Calculated properties

According to DFT-HSE06, Y on Si's site in diamond cubic Si [Fd-3m] (in its lowest form at each charge) (remark: a doubtful electronic state) has a change in formation energy at a hydrostatic volume change of -1.5% (charge +1, Fermi level at the valence band top) of 94 meV, a change in formation energy at a hydrostatic volume change of +1.5% (charge +1, Fermi level at the valence band top) of -108 meV, a change in formation energy at -2% biaxial strain in the (001) plane in the most favourable orientation (charge +1, Fermi level at the valence band top) of 135 meV, a change in formation energy at +2% biaxial strain in the (001) plane in the most favourable orientation (charge +1, Fermi level at the valence band top) of -187 meV, a change in formation energy at -1% strain under uniaxial stress along [110] in the most favourable orientation (charge +1, Fermi level at the valence band top) of 90 meV and a change in formation energy at +1% strain under uniaxial stress along [110] in the most favourable orientation (charge +1, Fermi level at the valence band top) of -69 meV.
According to DFT-HSE06, an oxygen divacancy in α-aluminum(III) oxide [R-3c] (most favourable atomic arrangement for each defect charge) (remark: the supercell may bias an open shell's anisotropy; not checked against measurements) has a change in formation energy at a hydrostatic volume change of -1.5% (charge +1, Fermi level at the valence band top) of -6 meV, a change in formation energy at a hydrostatic volume change of +1.5% (charge +1, Fermi level at the valence band top) of -6 meV, a change in formation energy at -2% biaxial strain in the (001) plane (charge +1, Fermi level at the valence band top) of -24 meV, a change in formation energy at +2% biaxial strain in the (001) plane (charge +1, Fermi level at the valence band top) of 131 meV, a change in formation energy at -1% strain under uniaxial stress along [100] in the most favourable orientation (charge +1, Fermi level at the valence band top) of -17 meV and a change in formation energy at +1% strain under uniaxial stress along [100] in the most favourable orientation (charge +1, Fermi level at the valence band top) of 15 meV.
At the DFT-HSE06 level, a pair made of the oxygen vacancy and a zinc-on-gallium antisite in indium gallium zinc oxide [P2/m] (cation-ordered cell, minimum-energy defect configuration for every charge state) (remark: not checked against measurements) shows a change in formation energy at a hydrostatic volume change of -1.5% (charge -1, Fermi level at the valence band top) of -55 meV, a change in formation energy at -2% biaxial strain in the (001) plane (charge -1, Fermi level at the valence band top) of -122 meV, a change in formation energy at -1% strain under uniaxial stress along [100] (charge -1, Fermi level at the valence band top) of -24 meV and a change in formation energy at +1% strain under uniaxial stress along [100] (charge -1, Fermi level at the valence band top) of 18 meV.
At the DFT-HSE06 level, interstitial tantalum in β-trisilicon tetranitride [P63/m] (most favourable atomic arrangement for each defect charge) (remark: the supercell may bias an open shell's anisotropy; not checked against measurements) shows a change in formation energy at a hydrostatic volume change of -1.5% (charge +1, Fermi level at the valence band top) of 90 meV, a change in formation energy at a hydrostatic volume change of +1.5% (charge +1, Fermi level at the valence band top) of -85 meV, a change in formation energy at -2% biaxial strain in the (001) plane (charge +1, Fermi level at the valence band top) of 89 meV, a change in formation energy at +2% biaxial strain in the (001) plane (charge +1, Fermi level at the valence band top) of -34 meV, a change in formation energy at -1% strain under uniaxial stress along [100] in the most favourable orientation (charge +1, Fermi level at the valence band top) of -14 meV and a change in formation energy at +1% strain under uniaxial stress along [100] in the most favourable orientation (charge +1, Fermi level at the valence band top) of -48 meV.
According to DFT-HSE06, a pair made of nitrogen on the oxygen site and nitrogen on the oxygen site in wurtzite zinc monoxide [P63mc] (most favourable atomic arrangement for each defect charge) (remark: not checked against measurements) has a change in formation energy at a hydrostatic volume change of -1.5% (charge +2, Fermi level at the valence band top) of 185 meV, a change in formation energy at a hydrostatic volume change of +1.5% (charge +2, Fermi level at the valence band top) of -200 meV, a change in formation energy at -2% biaxial strain in the (001) plane (charge +2, Fermi level at the valence band top) of 279 meV, a change in formation energy at +2% biaxial strain in the (001) plane (charge +2, Fermi level at the valence band top) of -393 meV, a change in formation energy at -1% strain under uniaxial stress along [100] in the most favourable orientation (charge +2, Fermi level at the valence band top) of 76 meV and a change in formation energy at +1% strain under uniaxial stress along [100] in the most favourable orientation (charge +2, Fermi level at the valence band top) of -21 meV.
At the DFT-PBEsol level, tin on the zirconium site in cubic zirconium(III) nitride (remark: not checked against measurements) shows a change in formation energy at a hydrostatic volume change of -1.5% of 72 meV, a change in formation energy at a hydrostatic volume change of +1.5% of -83 meV, a change in formation energy at -2% biaxial strain in the (001) plane of 122 meV, a change in formation energy at +2% biaxial strain in the (001) plane of -212 meV, a change in formation energy at -1% strain under uniaxial stress along [100] of 30 meV and a change in formation energy at +1% strain under uniaxial stress along [100] of -39 meV.
According to DFT-HSE06, a pair made of the silicon vacancy and phosphorus on the germanium site in zinc-blende SiGe (ordered alloy, ground-state structure in each charge state) (remark: not checked against measurements) has a change in formation energy at a hydrostatic volume change of -1.5% (charge +1, Fermi level at the valence band top) of -124 meV, a change in formation energy at a hydrostatic volume change of +1.5% (charge +1, Fermi level at the valence band top) of 97 meV and a change in formation energy at +1% strain under uniaxial stress along [110] in the most favourable orientation (charge +1, Fermi level at the valence band top) of 13 meV.
According to DFT-HSE06, the phosphorus vacancy in zinc-blende gallium monophosphide (most favourable atomic arrangement for each defect charge) (remark: not checked against measurements) has a change in formation energy at a hydrostatic volume change of -1.5% (charge -1, Fermi level at the valence band top) of -179 meV, a change in formation energy at a hydrostatic volume change of +1.5% (charge -1, Fermi level at the valence band top) of 158 meV, a change in formation energy at -2% biaxial strain in the (001) plane in the most favourable orientation (charge -1, Fermi level at the valence band top) of -797 meV, a change in formation energy at +2% biaxial strain in the (001) plane in the most favourable orientation (charge -1, Fermi level at the valence band top) of -98 meV, a change in formation energy at -1% strain under uniaxial stress along [110] in the most favourable orientation (charge -1, Fermi level at the valence band top) of -226 meV and a change in formation energy at +1% strain under uniaxial stress along [110] in the most favourable orientation (charge -1, Fermi level at the valence band top) of -24 meV.
According to DFT-HSE06, N on O's site next to interstitial H in monoclinic ZrO2 [P21/c] (in its lowest form at each charge) (remark: not checked against measurements) has a change in formation energy at a hydrostatic volume change of -1.5% (charge 0) of 18 meV, a change in formation energy at a hydrostatic volume change of +1.5% (charge 0) of -32 meV, a change in formation energy at -2% biaxial strain in the (001) plane (charge 0) of 213 meV, a change in formation energy at +2% biaxial strain in the (001) plane (charge 0) of -162 meV, a change in formation energy at -1% strain under uniaxial stress along [100] (charge 0) of 5 meV and a change in formation energy at +1% strain under uniaxial stress along [100] (charge 0) of -9 meV.
According to DFT-HSE06, an arsenic-on-gallium antisite in ZB gallium monoarsenide (most favourable atomic arrangement for each defect charge) has a change in formation energy at a hydrostatic volume change of -1.5% (charge +2, Fermi level at the valence band top) of 44 meV, a change in formation energy at a hydrostatic volume change of +1.5% (charge +2, Fermi level at the valence band top) of -43 meV, a change in formation energy at -2% biaxial strain in the (001) plane (charge +2, Fermi level at the valence band top) of 226 meV, a change in formation energy at +2% biaxial strain in the (001) plane (charge +2, Fermi level at the valence band top) of 206 meV, a change in formation energy at -1% strain under uniaxial stress along [110] (charge +2, Fermi level at the valence band top) of 134 meV and a change in formation energy at +1% strain under uniaxial stress along [110] (charge +2, Fermi level at the valence band top) of 51 meV.
At the DFT-HSE06 level, C on O's site next to Mg on Hf's site in monoclinic HfO2 [P21/c] (in its lowest form at each charge) (remark: the supercell may bias an open shell's anisotropy; not checked against measurements) shows a change in formation energy at a hydrostatic volume change of -1.5% (charge 0) of 41 meV, a change in formation energy at a hydrostatic volume change of +1.5% (charge 0) of -21 meV, a change in formation energy at -2% biaxial strain in the (001) plane (charge 0) of 1 meV, a change in formation energy at +2% biaxial strain in the (001) plane (charge 0) of -105 meV, a change in formation energy at -1% strain under uniaxial stress along [100] (charge 0) of 67 meV and a change in formation energy at +1% strain under uniaxial stress along [100] (charge 0) of -62 meV.
According to DFT-HSE06, arsenic on the nitrogen site in wurtzite aluminium nitride (most favourable atomic arrangement for each defect charge) (remark: the spin is unsure; not checked against measurements) has a change in formation energy at a hydrostatic volume change of -1.5% (charge +2, Fermi level at the valence band top) of 319 meV, a change in formation energy at a hydrostatic volume change of +1.5% (charge +2, Fermi level at the valence band top) of -311 meV, a change in formation energy at +2% biaxial strain in the (001) plane (charge +2, Fermi level at the valence band top) of -398 meV, a change in formation energy at -1% strain under uniaxial stress along [100] in the most favourable orientation (charge +2, Fermi level at the valence band top) of 11 meV and a change in formation energy at +1% strain under uniaxial stress along [100] in the most favourable orientation (charge +2, Fermi level at the valence band top) of -107 meV.
According to DFT-HSE06, Cl on O's site next to N on O's site in β-Ga2O3 [C2/m] (in its lowest form at each charge) (remark: the supercell may bias an open shell's anisotropy; not checked against measurements) has a change in formation energy at a hydrostatic volume change of -1.5% (charge +1, Fermi level at the valence band top) of 205 meV, a change in formation energy at a hydrostatic volume change of +1.5% (charge +1, Fermi level at the valence band top) of -201 meV, a change in formation energy at -2% biaxial strain in the (001) plane (charge +1, Fermi level at the valence band top) of 360 meV, a change in formation energy at +2% biaxial strain in the (001) plane (charge +1, Fermi level at the valence band top) of -243 meV, a change in formation energy at -1% strain under uniaxial stress along [100] (charge +1, Fermi level at the valence band top) of 25 meV and a change in formation energy at +1% strain under uniaxial stress along [100] (charge +1, Fermi level at the valence band top) of -23 meV.
According to DFT-HSE06, Cd on Si's site in 4H-SiC [P63mc] (in its lowest form at each charge) (remark: not checked against measurements) has a change in formation energy at a hydrostatic volume change of -1.5% (charge -2, Fermi level at the valence band top) of 255 meV, a change in formation energy at a hydrostatic volume change of +1.5% (charge -2, Fermi level at the valence band top) of -250 meV, a change in formation energy at -2% biaxial strain in the (001) plane (charge -2, Fermi level at the valence band top) of 436 meV, a change in formation energy at +2% biaxial strain in the (001) plane (charge -2, Fermi level at the valence band top) of -790 meV, a change in formation energy at -1% strain under uniaxial stress along [100] in the most favourable orientation (charge -2, Fermi level at the valence band top) of -19 meV and a change in formation energy at +1% strain under uniaxial stress along [100] in the most favourable orientation (charge -2, Fermi level at the valence band top) of -195 meV.
According to DFT-PBEsol, substitutional cadmium in fcc metallic silver (remark: this method missed its lab check) has a change in formation energy at a hydrostatic volume change of -1.5% of 31 meV, a change in formation energy at a hydrostatic volume change of +1.5% of -29 meV, a change in formation energy at -2% biaxial strain in the (111) plane of 37 meV, a change in formation energy at +2% biaxial strain in the (111) plane of -48 meV, a change in formation energy at -1% strain under uniaxial stress along [100] of 3 meV and a change in formation energy at +1% strain under uniaxial stress along [100] of -4 meV.
At the DFT-HSE06 level, a pair made of the oxygen vacancy and fluorine on the oxygen site in hafnium zirconate [Pc] (ordered alloy, ground-state structure in each charge state) (remark: the supercell may bias an open shell's anisotropy; not checked against measurements) shows a change in formation energy at a hydrostatic volume change of -1.5% (charge 0) of -2 meV, a change in formation energy at a hydrostatic volume change of +1.5% (charge 0) of -4 meV, a change in formation energy at -2% biaxial strain in the (001) plane (charge 0) of -22 meV, a change in formation energy at +2% biaxial strain in the (001) plane (charge 0) of -36 meV, a change in formation energy at -1% strain under uniaxial stress along [100] (charge 0) of -17 meV and a change in formation energy at +1% strain under uniaxial stress along [100] (charge 0) of 11 meV.
According to DFT-HSE06, a pair made of interstitial hydrogen and the zinc vacancy in zinc-blende ZnS [F-43m] (most favourable atomic arrangement for each defect charge) (remark: not checked against measurements) has a change in formation energy at a hydrostatic volume change of -1.5% (charge -1, Fermi level at the valence band top) of -36 meV, a change in formation energy at a hydrostatic volume change of +1.5% (charge -1, Fermi level at the valence band top) of 21 meV, a change in formation energy at -2% biaxial strain in the (001) plane in the most favourable orientation (charge -1, Fermi level at the valence band top) of -110 meV, a change in formation energy at +2% biaxial strain in the (001) plane in the most favourable orientation (charge -1, Fermi level at the valence band top) of -85 meV, a change in formation energy at -1% strain under uniaxial stress along [110] in the most favourable orientation (charge -1, Fermi level at the valence band top) of -60 meV and a change in formation energy at +1% strain under uniaxial stress along [110] in the most favourable orientation (charge -1, Fermi level at the valence band top) of -27 meV.
At the DFT-HSE06 level, the indium vacancy in CuAu-I ordered InGaAs2 [P-4m2] (ordered alloy, ground-state structure in each charge state) (remark: not checked against measurements) shows a change in formation energy at a hydrostatic volume change of -1.5% (charge -1, Fermi level at the valence band top) of -172 meV, a change in formation energy at a hydrostatic volume change of +1.5% (charge -1, Fermi level at the valence band top) of 148 meV, a change in formation energy at -2% biaxial strain in the (001) plane (charge -1, Fermi level at the valence band top) of -586 meV, a change in formation energy at -1% strain under uniaxial stress along [100] of the tetragonal cell in the most favourable orientation (charge -1, Fermi level at the valence band top) of -171 meV and a change in formation energy at +1% strain under uniaxial stress along [100] of the tetragonal cell in the most favourable orientation (charge -1, Fermi level at the valence band top) of 82 meV.
According to DFT-HSE06, N on O's site next to interstitial H in cubic Y2O3 [Ia-3] (in its lowest form at each charge) (remark: the pair may not be bound; not checked against measurements) has a change in formation energy at a hydrostatic volume change of -1.5% (charge -2, Fermi level at the valence band top) of 118 meV, a change in formation energy at a hydrostatic volume change of +1.5% (charge -2, Fermi level at the valence band top) of -117 meV, a change in formation energy at -2% biaxial strain in the (001) plane in the most favourable orientation (charge -2, Fermi level at the valence band top) of 107 meV, a change in formation energy at +2% biaxial strain in the (001) plane in the most favourable orientation (charge -2, Fermi level at the valence band top) of -257 meV, a change in formation energy at -1% strain under uniaxial stress along [110] in the most favourable orientation (charge -2, Fermi level at the valence band top) of 1 meV and a change in formation energy at +1% strain under uniaxial stress along [110] in the most favourable orientation (charge -2, Fermi level at the valence band top) of -66 meV.
According to DFT-PBEsol, substitutional tungsten in fcc copper (remark: this method missed its lab check) has a change in formation energy at a hydrostatic volume change of -1.5% of 94 meV, a change in formation energy at a hydrostatic volume change of +1.5% of -86 meV, a change in formation energy at -2% biaxial strain in the (111) plane of 152 meV, a change in formation energy at +2% biaxial strain in the (111) plane of -151 meV, a change in formation energy at -1% strain under uniaxial stress along [100] of 6 meV and a change in formation energy at +1% strain under uniaxial stress along [100] of -14 meV.
At the DFT-PBEsol level, ruthenium on the titanium site in C54 titanium disilicide (remark: not checked against measurements) shows a change in formation energy at a hydrostatic volume change of -1.5% of -79 meV, a change in formation energy at a hydrostatic volume change of +1.5% of 78 meV, a change in formation energy at -2% biaxial strain in the (001) plane of -219 meV, a change in formation energy at +2% biaxial strain in the (001) plane of 154 meV, a change in formation energy at -1% strain under uniaxial stress along [100] of -51 meV and a change in formation energy at +1% strain under uniaxial stress along [100] of 45 meV.
According to DFT-HSE06, interstitial H next to interstitial H in BN [F-43m] (in its lowest form at each charge) (remark: the pair may not be bound; not checked against measurements) has a change in formation energy at a hydrostatic volume change of -1.5% (charge +2, Fermi level at the valence band top) of 309 meV, a change in formation energy at a hydrostatic volume change of +1.5% (charge +2, Fermi level at the valence band top) of -306 meV, a change in formation energy at -2% biaxial strain in the (001) plane in the most favourable orientation (charge +2, Fermi level at the valence band top) of 810 meV, a change in formation energy at +2% biaxial strain in the (001) plane in the most favourable orientation (charge +2, Fermi level at the valence band top) of -311 meV, a change in formation energy at -1% strain under uniaxial stress along [110] in the most favourable orientation (charge +2, Fermi level at the valence band top) of 176 meV and a change in formation energy at +1% strain under uniaxial stress along [110] in the most favourable orientation (charge +2, Fermi level at the valence band top) of -143 meV.
At the DFT-HSE06 level, a nitrogen self-interstitial in wurtzite gallium mononitride [P63mc] (most favourable atomic arrangement for each defect charge) (remark: not checked against measurements) shows a change in formation energy at a hydrostatic volume change of -1.5% (charge -1, Fermi level at the valence band top) of 236 meV, a change in formation energy at a hydrostatic volume change of +1.5% (charge -1, Fermi level at the valence band top) of -230 meV, a change in formation energy at -2% biaxial strain in the (001) plane (charge -1, Fermi level at the valence band top) of 515 meV, a change in formation energy at +2% biaxial strain in the (001) plane (charge -1, Fermi level at the valence band top) of -681 meV, a change in formation energy at -1% strain under uniaxial stress along [100] in the most favourable orientation (charge -1, Fermi level at the valence band top) of -25 meV and a change in formation energy at +1% strain under uniaxial stress along [100] in the most favourable orientation (charge -1, Fermi level at the valence band top) of -168 meV.
According to DFT-HSE06, F on O's site next to interstitial H in HfSiO4 [I41/amd] (in its lowest form at each charge) (remark: the pair may not be bound; not checked against measurements) has a change in formation energy at a hydrostatic volume change of -1.5% (charge +2, Fermi level at the valence band top) of 81 meV, a change in formation energy at a hydrostatic volume change of +1.5% (charge +2, Fermi level at the valence band top) of -81 meV, a change in formation energy at -2% biaxial strain in the (001) plane (charge +2, Fermi level at the valence band top) of 106 meV, a change in formation energy at +2% biaxial strain in the (001) plane (charge +2, Fermi level at the valence band top) of -97 meV, a change in formation energy at -1% strain under uniaxial stress along [100] in the most favourable orientation (charge +2, Fermi level at the valence band top) of 25 meV and a change in formation energy at +1% strain under uniaxial stress along [100] in the most favourable orientation (charge +2, Fermi level at the valence band top) of -28 meV.
According to DFT-PBEsol, cadmium on the tantalum site in θ-tantalum(III) nitride [P-6m2] (remark: not checked against measurements) has a change in formation energy at a hydrostatic volume change of -1.5% of 116 meV, a change in formation energy at a hydrostatic volume change of +1.5% of -121 meV, a change in formation energy at -2% biaxial strain in the (001) plane of 366 meV, a change in formation energy at +2% biaxial strain in the (001) plane of -421 meV, a change in formation energy at -1% strain under uniaxial stress along [100] of 75 meV and a change in formation energy at +1% strain under uniaxial stress along [100] of -65 meV.
At the DFT-HSE06 level, zinc on the silicon site in α-quartz silicon(IV) oxide [P3221] (most favourable atomic arrangement for each defect charge) (remark: depends on the cell's size; not checked against measurements) shows a change in formation energy at a hydrostatic volume change of -1.5% (charge 0) of 82 meV, a change in formation energy at -2% biaxial strain in the (001) plane (charge 0) of 281 meV, a change in formation energy at -1% strain under uniaxial stress along [100] in the most favourable orientation (charge 0) of 12 meV and a change in formation energy at +1% strain under uniaxial stress along [100] in the most favourable orientation (charge 0) of -115 meV.
According to RPBE, substitutional indium in hcp cobalt metal (remark: this method missed its lab check) has a change in formation energy at a hydrostatic volume change of -1.5% of 171 meV, a change in formation energy at a hydrostatic volume change of +1.5% of -166 meV, a change in formation energy at -2% biaxial strain in the (001) plane of 316 meV, a change in formation energy at +2% biaxial strain in the (001) plane of -311 meV, a change in formation energy at -1% strain under uniaxial stress along [100] of 43 meV and a change in formation energy at +1% strain under uniaxial stress along [100] of -44 meV.
According to DFT-HSE06, copper on the indium site in zinc-blende indium monophosphide [F-43m] (most favourable atomic arrangement for each defect charge) has a change in formation energy at a hydrostatic volume change of -1.5% (charge -2, Fermi level at the valence band top) of -107 meV, a change in formation energy at a hydrostatic volume change of +1.5% (charge -2, Fermi level at the valence band top) of 98 meV, a change in formation energy at -2% biaxial strain in the (001) plane in the most favourable orientation (charge -2, Fermi level at the valence band top) of -286 meV, a change in formation energy at +2% biaxial strain in the (001) plane in the most favourable orientation (charge -2, Fermi level at the valence band top) of -136 meV, a change in formation energy at -1% strain under uniaxial stress along [110] in the most favourable orientation (charge -2, Fermi level at the valence band top) of -135 meV and a change in formation energy at +1% strain under uniaxial stress along [110] in the most favourable orientation (charge -2, Fermi level at the valence band top) of -34 meV.
According to DFT-HSE06, Re on In's site in bixbyite In2O3 [Ia-3] (in its lowest form at each charge) (remark: the supercell may bias an open shell's anisotropy; not checked against measurements) has a change in formation energy at a hydrostatic volume change of -1.5% (charge +3, Fermi level at the valence band top) of 27 meV, a change in formation energy at a hydrostatic volume change of +1.5% (charge +3, Fermi level at the valence band top) of -32 meV, a change in formation energy at -2% biaxial strain in the (001) plane in the most favourable orientation (charge +3, Fermi level at the valence band top) of 96 meV, a change in formation energy at +2% biaxial strain in the (001) plane in the most favourable orientation (charge +3, Fermi level at the valence band top) of -25 meV, a change in formation energy at -1% strain under uniaxial stress along [110] in the most favourable orientation (charge +3, Fermi level at the valence band top) of 16 meV and a change in formation energy at +1% strain under uniaxial stress along [110] in the most favourable orientation (charge +3, Fermi level at the valence band top) of -13 meV.
According to DFT-HSE06, a pair made of the oxygen vacancy and silicon on the lanthanum site in A-lanthanum sesquioxide (most favourable atomic arrangement for each defect charge) (remark: not checked against measurements) has a change in formation energy at a hydrostatic volume change of -1.5% (charge +1, Fermi level at the valence band top) of -8 meV, a change in formation energy at a hydrostatic volume change of +1.5% (charge +1, Fermi level at the valence band top) of -18 meV, a change in formation energy at -2% biaxial strain in the (001) plane (charge +1, Fermi level at the valence band top) of -510 meV, a change in formation energy at +2% biaxial strain in the (001) plane (charge +1, Fermi level at the valence band top) of 360 meV, a change in formation energy at -1% strain under uniaxial stress along [100] in the most favourable orientation (charge +1, Fermi level at the valence band top) of -24 meV and a change in formation energy at +1% strain under uniaxial stress along [100] in the most favourable orientation (charge +1, Fermi level at the valence band top) of 35 meV.
According to DFT-HSE06, titanium on the magnesium site in B1 magnesium monoxide (most favourable atomic arrangement for each defect charge) (remark: not checked against measurements) has a change in formation energy at a hydrostatic volume change of -1.5% (charge +2, Fermi level at the valence band top) of 47 meV, a change in formation energy at a hydrostatic volume change of +1.5% (charge +2, Fermi level at the valence band top) of -45 meV, a change in formation energy at -2% biaxial strain in the (001) plane in the most favourable orientation (charge +2, Fermi level at the valence band top) of 178 meV, a change in formation energy at +2% biaxial strain in the (001) plane in the most favourable orientation (charge +2, Fermi level at the valence band top) of -36 meV, a change in formation energy at -1% strain under uniaxial stress along [110] in the most favourable orientation (charge +2, Fermi level at the valence band top) of 84 meV and a change in formation energy at +1% strain under uniaxial stress along [110] in the most favourable orientation (charge +2, Fermi level at the valence band top) of 70 meV.
According to DFT-PBEsol, substitutional scandium in wolfram [Im-3m] (remark: this method missed its lab check) has a change in formation energy at a hydrostatic volume change of -1.5% of 58 meV, a change in formation energy at a hydrostatic volume change of +1.5% of -65 meV, a change in formation energy at -2% biaxial strain in the (110) plane of 68 meV, a change in formation energy at +2% biaxial strain in the (110) plane of -125 meV, a change in formation energy at -1% strain under uniaxial stress along [100] of 15 meV and a change in formation energy at +1% strain under uniaxial stress along [100] of -21 meV.